cubic InF3 (indium(III) fluoride) [Pm-3m], biaxially strained by -1% in the (110) plane
functional: PBE
strain energy: 1.912 meV per atom
average in-plane stress (σ_xx + σ_yy)/2 (tensile > 0): -1.383 GPa

trigonal ordered Hg0.25Zn0.75S [P3m1], biaxially strained by -2% in the (10-10) plane
functional: PBEsol
strain energy: 6.616 meV per atom
average in-plane stress (σ_xx + σ_yy)/2 (tensile > 0): -2.478 GPa

Ta3NbC4 [Cmmm], -3% uniaxial strain along [001]
functional: PBE
remark: doubtful
strain energy: 17.11 meV per atom

CaZn3O4 [Amm2], -1% biaxial strain in the (010) plane
functional: rigid-ion Morse (force field)
strain energy: 1.576 meV per atom
average in-plane stress (σ_xx + σ_yy)/2 (tensile > 0): -1.853 GPa

monoclinic ordered SnGe0.5Si1.5N4 [Pm], uniaxial [001] strain of -3.6%
functional: PBE
strain energy: 8.868 meV per atom
uniaxial stress (tension positive): -5.623 GPa

VS2, sheet, +3% uniaxial strain in its plane, at right angles to a shortest lattice vector
functional: PBEsol
remark: doubtful
strain energy: 7.633 meV per atom

brownmillerite Sr2In2O5, +1.6% [100] uniaxial strain, lateral dimensions fixed
functional: PBEsol
strain energy: 1.632 meV per atom
uniaxial stress (tension positive): 2.409 GPa

orthorhombic MnPtTe2 [Imm2], biaxially strained by +1.2% in the (001) plane
functional: PET-OMat-S (machine-learned potential)
strain energy: 1.610 meV per atom
average in-plane stress (σ_xx + σ_yy)/2 (tensile > 0): 0.957 GPa

WZ aluminium arsenide, +3% [0001]/[11-20] shear strain
functional: LDA
strain energy: 2.013 meV per atom
shear stress: 0.954 GPa

monoclinic barium bismuth oxide [C2/m], biaxially strained by +3% in the (100) plane
functional: PET-OMAD-S (machine-learned potential)
strain energy: 19.90 meV per atom
average in-plane stress (σ_xx + σ_yy)/2 (tensile > 0): 6.208 GPa

trigonal Zn2PCl [P3m1], -3.6% biaxial (0001) strain at constant perpendicular cell length
functional: MACE-MPA-0+D3(BJ) (machine-learned potential)
strain energy: 30.70 meV per atom
average in-plane stress (σ_xx + σ_yy)/2 (tensile > 0): -6.618 GPa

Ca3Ag3P2As [P-6], -2% uniaxial strain along [1-100]
functional: PBEsol
strain energy: 2.906 meV per atom
uniaxial stress (tension positive): -2.345 GPa

NbOCl3 [P-421m], +1.2% uniaxial strain along [100]
functional: rev-vdW-DF2
strain energy: 0.019 meV per atom
uniaxial stress (tension positive): 0.177 GPa

GeSi3C4 [P3m1], -1.5% biaxial strain in the (0001) plane, other dimensions held
functional: PBEsol
strain energy: 9.374 meV per atom
average in-plane stress (σ_xx + σ_yy)/2 (tensile > 0): -9.362 GPa

Na3Ag2F5 [Immm], -1% uniaxial strain along [001]
functional: PET-MAD-S 1.6 (machine-learned potential)
strain energy: 0.176 meV per atom
uniaxial stress (tension positive): -0.428 GPa

tetragonal ReMn5Pt2 [P4/mmm], biaxially strained by -3% in the (001) plane
functional: SevenNet-l3i5 (machine-learned potential)
remark: doubtful: it relaxed to a cell whose proportions differ from the given one's by over 8%
strain energy: 4.669 meV per atom
average in-plane stress (σ_xx + σ_yy)/2 (tensile > 0): -2.146 GPa